DFT results

formula	space group	functional	theoretical bandgap [eV]	lab value
Ta3NbO8	P2/m	DFT-LDA	0.00	-
beta-Si3N4	No. 176	DFT-LDA	4.21	Si3N4 (amorphous): band gap = 5.0 eV (298 K)